Calculated properties

When GaHgBr4 (No. 2) is calculated with HSE06+D3(BJ), the frequency of the lowest Γ-point optical mode (negative values denote imaginary frequencies) is 21.50 cm-1.